First-principles data

When a Zn atom (bonded to 5 O; 3.47 Å from the defect) at an O vacancy holding one H (charge +1; as H on metal; the missing O was bonded to 2 Ga and 1 Zn; nearest metals Zn at 1.9 Å, Ga at 2.0 Å, Ga at 3.1 Å, Zn at 3.3 Å and Zn at 3.5 Å) in gallium zinc oxide (amorphous, 1 Ga per 1 Zn) is calculated with r²SCAN (remark: such values missed their lab check; a learned potential made the glass), the C_Q(⁶⁷Zn) is 13.2 MHz and the quadrupole asymmetry parameter η is 0.87.

We ran PBEsol on HSE06 geometries on a Nb_Ga center in wurtzite gallium mononitride in P63mc (charge 0, spin 1, about C3v symmetry, nucleus: N with 3 Ga at 1.93 Å and 1 Nb at 2.16 Å, 2.16 Å from the atom with the most spin) and found that its a_iso(¹⁴N) is -2.50 MHz, its dipolar hyperfine coupling T of ¹⁴N (A∥ = A_iso + 2T) is -0.59 MHz, its e²Qq/h (¹⁴N) is -0.97 MHz and its ∫(ρ↑ − ρ↓) dV over the atom's Voronoi cell is 0.073 electrons.

When an O atom (bonded to 1 In and 2 Ga; 1.67 Å from the defect) at interstitial H (charge -1; as a hydroxyl; nearest metals Ga at 2.4 Å, In at 2.6 Å, Ga at 2.7 Å, Ga at 2.8 Å and Ga at 3.1 Å) in amorphous In-Ga oxide (In:Ga = 1:2) is calculated with r²SCAN (remark: such values missed their lab check; a learned potential made the glass; metals trap two of the electrons, and in HSE06 such forms are almost never as stable as charge +1; includes a lasting rearrangement of the glass), the oxygen-17 quadrupolar coupling C_Q is -3.87 MHz and the quadrupole asymmetry parameter η is 0.32.

When Zr diffusion along the Σ9 (221)[1-10] symmetric tilt grain boundary in fcc Cu is calculated with PBEsol (remark: the same calculation in r2SCAN missed its lab check), the relative energy of substitutional Zr, referenced to the most stable Zr state there is 0.20 eV, the relative energy of the substitutional Zr–vacancy pair on Cu sites, referenced to the most stable Zr state there is 0.00 eV and the ΔE of the Zr interstitial or interstitialcy vs. the most stable Zr configuration there is 1.01 eV.

We ran PBEsol on r²SCAN+rVV10 geometries on an unsupported 6-cation-layer ZrO2 (-111) slab cleaved from the monoclinic P21/c phase (bare, doped with 1 Mg for Zr and 1 O vacancy per 44 Å² cell, dopants in the outermost cation layer) (remark: not checked against measurements) and found that its energy of solution of Mg from B1 MgO, releasing monoclinic ZrO2 is 0.298 eV per Mg and its ΔE_vac(doped) − ΔE_vac(undoped) with ΔE_vac taken as dopant-side face minus far face is -0.24 eV.

When Au on Ga's site in β-Ga2O3 in C2/m (on the Ga site with 6 O neighbours at a mean 2.00 Å, net spin 1 μB at charge +1 and 0 μB at charge 0) is calculated with HISS (remark: such values missed their lab check), the free-to-bound emission linewidth at 0 K (electron capture in charge state +1) is 0.62 eV.

We ran RPBE on a single In adatom at a B step (with a triangular microfacet) of Rh(111) (remark: the same calculation in r2SCAN+rVV10 missed its lab check on barriers) and found that its diffusion barrier for hops on the terrace above the step is 0.050 eV, its E_a for hopping along the step foot is 0.264 eV, its hopping barrier for interlayer transport down the step, measured from the upper-edge site is 0.281 eV, its Ehrlich-Schwoebel (ES) barrier, hopping mechanism, as descent saddle minus terrace saddle is 0.272 eV, its activation energy for step descent via the exchange mechanism, starting at the upper edge is 0.688 eV and its step-edge (Ehrlich–Schwoebel) barrier for interlayer exchange, descent saddle minus terrace saddle is 0.679 eV.

When a single Mg adatom on monolayer h-BN is calculated with rev-vdW-DF2 (remark: the same calculation in r2SCAN+rVV10 missed its lab check on metal adatoms), the adsorption energy relative to the free atom (negative = bound) is -0.149 eV.

When a Zn atom (bonded to 4 O; 2.70 Å from the defect) at an O vacancy (charge 0; the missing O was bonded to 4 Zn; nearest metals Zn at 1.6 Å, Zn at 1.8 Å, Zn at 1.8 Å, Zn at 2.2 Å and Zn at 2.7 Å) in amorphous In-Zn oxide (In:Zn = 1:5) is calculated with HSE06 on r²SCAN geometries (remark: such values missed their lab check; a learned potential made the glass; it may ionize in a larger cell), the C_Q(⁶⁷Zn) is 8.3 MHz.

When the reaction Pt(CH3)2(CO)2* + H* → Pt(CH3)(CO)2* + CH4* on Si-terminated PtSi(011) (axes b < a < c) precovered with 2.5 H per nm² (1.58 nm² cell) is calculated with optB88-vdW//rev-vdW-DF2 (remark: the same calculation in rev-vdW-DF2 missed its lab check on clean surfaces' barriers; it may split as it lands), the transition-state energy relative to the separately adsorbed reactants is 1.23 eV.

We ran r²SCAN+rVV10//rev-vdW-DF2 on SiCl3I on (010)-oriented NiSi with a mixed Ni/Si terminating layer (crystal axes chosen so that b < a < c) (remark: the same calculation in rev-vdW-DF2 missed its lab check on binding energies) and found that its adsorption free energy in the harmonic approximation at 200 °C and 10 Pa is 0.59 eV, its adsorption free energy in the harmonic approximation at 300 °C and 10 Pa is 0.85 eV and its adsorption free energy in the harmonic approximation at 400 °C and 10 Pa is 1.09 eV.

When the Si vacancy (V_Si) near the Al2O3/4H-SiC(0001) interface (1.4 Å into the 4H-SiC from interface 2, the C face, (000-1), of 4H-SiC against Al2O3, at a site bonded to 4 C) is calculated with HSE06 (remark: one site in one model; the defect moves or rebonds away from this site; this method missed its lab check), the C-13 Fermi contact hyperfine constant A_iso of the most spin-polarized atom, charge state +1 is 110.2 MHz.

We ran DD-PBE0 on r²SCAN geometries on a-SiOₓ with x = 1.5 and one extra Co atom (charge +1, Fermi level at mid-gap, mean over cells' lowest sites) (remark: not checked against measurements; the glass is a bond-switching model; this method may prefer other sites) and found that its E_sol vs. isolated Co atom is 0.01 eV.

When the reactant complex of the gas-phase abstraction Rh(Me-amd)(CO)2 + F → Rh(CH3NC(CH3)NCH2)(CO)2 + HF (doublet; Me-amd: N,N'-dimethylacetamidinate) is calculated with ωB97X-D3(BJ), the C-H bond length (bond that breaks during the reaction) is 1.10 Å, the C–H Mayer BO (bond cleaved in the reaction) is 0.95, the F–H distance (bond formed in the reaction) is 2.70 Å and the Mayer bond order of the new F–H bond made by the reaction is 0.00.

We ran r²SCAN on an O atom (bonded to 2 In and 1 Zn at 1.96 to 2.09 Å) in amorphous In-Ga-Zn oxide (In:Ga:Zn = 5:1:3) (defect-free, quenched sample 6) (remark: such values missed their lab check; a learned potential made the glass) and found that its oxygen-17 quadrupolar coupling C_Q is 4.17 MHz and its quadrupole asymmetry parameter η is 0.23.

We ran r²SCAN with HSE06 band edges on a Rh_La center in rhombohedral perovskite lanthanum aluminium oxide (in the growth that favours it most, with chemical potentials relative to the elements of -0.69 eV for Rh and -8.14 eV for La) (remark: not checked against measurements) and found that its defect formation energy E^f for a mid-gap Fermi level is 2.47 eV.

When an O atom (neighbours Ga at 1.85 Å (which has 4 O), Ga at 1.88 Å (3 O), Zn at 2.18 Å (5 O); 2.71 Å from the defect) at an O vacancy (charge 0; the missing O was bonded to 3 Ga; nearest metals Ga at 1.5 Å, Ga at 1.9 Å, Ga at 2.5 Å, Ga at 3.1 Å and Ga at 3.5 Å) in gallium zinc oxide (amorphous, 5 Ga per 1 Zn) (1 eV broadening, energy scale calibrated to ZnO's measured peak) is calculated with LAK with a full core hole on r²SCAN geometries (remark: such values missed their lab check; a learned potential made the glass), the leading-edge position of the O K-edge XAS at σ_abs = 0.25 Mb is 532.21 eV, the spectral centroid E_c of the oxygen K-edge absorption in the range 528 to 548 eV is 538.23 eV, the photon energy of the 1st of 2 absorption maxima at the oxygen K edge is 535.5 eV and the O K-edge XAS peak position (peak 2 of 2) is 537.2 eV.

When an ordered monolayer of the alkene C6H12 (Si-H* + R-CH=CH2 → Si-CH2CH2R*, R = butyl) on (110) face of Si with one Si–H bond per top-layer atom is calculated with BEEF-vdW on rev-vdW-DF2 geometries (remark: not checked against measurements; a small difference, which magnifies errors), the energy change per molecule added on taking the packing density from 3.19 to 4.79 per nm² (negative if energy is released) is -1.5 eV.

We ran rev-vdW-DF2 on dissociation of adsorbed SiH3Cl into SiH2Cl* and H* on the Ru/Si-terminated (110) surface of CsCl-type RuSi at an O precoverage of 13.4 nm⁻² (0.97 nm² cell) (remark: this method missed its lab check on clean surfaces' barriers; the surface itself rearranges; the layer rearranges into a lower form than its reference; it may split as it lands; the layer has a lower arrangement that the search missed; counts from the reactant's rearranged layer; may include a further rebuilding of the surface) and found that its activation barrier relative to the adsorbed reactant is 1.58 eV.

We ran PBEsol on rescaled r²SCAN geometries on a Cl_i center in HfC (hafnium(IV) carbide) in Fm-3m (Cl takes a site of C and pushes that atom out, under 1 bar of Cl2, if no compound forms) (remark: not checked against measurements) and found that its log10 of the chlorine solubility (atoms per host atom) at 100 °C is -61.6, its log10 of the chlorine solubility (atoms per host atom) at 400 °C is -35.8 and its log10 of the chlorine solubility (atoms per host atom) at 800 °C is -23.8.

When substitutional W at the Si site 3.4 Å below the Si/Ti-terminated TiSi(210) surface (axes b < c < a) is calculated with rev-vdW-DF2, the W height above the topmost atoms of the clean surface is -3.44 Å, the W displacement from the ideal lattice site is 0.34 Å, the minimum W–Si interatomic distance is 2.52 Å, the minimum W–Ti interatomic distance is 2.52 Å, the AIM atomic charge q_W is -1.03 e and the maximum host-atom displacement Δr_max is 0.27 Å.

We ran transition-state theory on r²SCAN+rVV10 on the reaction Si-O + HBr → Si-Br + H-O of one molecule with one Si-O bond in 7 at.% F-doped silica glass (SiOF) modeled as Si36F8O68 (at one 1.59 Å bond picked as typical, with the attacked Si bonded to 1 F and 3 O, and the leaving O to 2 Si at an angle of 153° to the bond) (remark: not checked against measurements; the glass is a bond-switching model; the attacked bond doesn't fully break; no tunnelling or back reaction) and found that its log10 of the frequency factor in s⁻¹ at 25 °C, zero-point term included is 11.0, its lg k at 400 °C (rate constant k in s⁻¹, reactant molecule already beside the bond) is -2.7, its log10 of the rate in s⁻¹, normalized per bond, at the equilibrium gas loading for 1 bar and 400 °C is -8.2, its log10 of the frequency factor in s⁻¹ at 400 °C, zero-point term included is 11.6, its lg k at 900 °C (rate constant k in s⁻¹, reactant molecule already beside the bond) is 3.6 and its log10 of the rate in s⁻¹, normalized per bond, at the equilibrium gas loading for 1 bar and 900 °C is -2.4.

When a free-standing 0.43 nm diameter [001] nanowire of Al3Ti in I4/mmm (D022 structure, 8 atoms per repeat, as Al6Ti2) is calculated with r²SCAN (remark: partly reconstructed from the ideal cut; magnetic here, unlike the bulk, perhaps spuriously), the average change in bond distances from the unrelaxed bulk cut to the optimized geometry is -2.2 % and the maximum internuclear distance across the wire is 2.8 Å.

When the band of the bend of OH bonded to two Al (the highest in wavenumber of 4 such; one mode per cell) at the reacting site after the step O-H* + Si(nPr)Cl3 → O-Si(nPr)Cl2* + HCl on hydroxylated alpha-Al2O3 (0001) carrying 15.3 × 10¹⁴ bridging OH/cm² (1.4 nm² cell) is calculated with rev-vdW-DF2 (remark: not checked against measurements; the product may have lower forms), the I_IR per cell (E ⊥ surface) is 2.5 km/mol.